{"formula": "Zr10Sn7", "sg": "P-31m", "xc": "r2SCAN meta-GGA", "average interband contribution to Im(ε) in the 800–2500 nm range": 28}
{"formula": "elpasolite caesium lithium yttrium chloride", "sg": "Fm-3m", "xc": "r2SCAN+rVV10", "electron effective mass [m_e]": 1.60}